Calculated properties

According to PET-MAD-S 1.6+D3(BJ) (machine-learned potential), TiSn3SSe7 (space group P3m1) has a lowest zone-center optical phonon frequency (negative if imaginary) of 16.25 cm-1.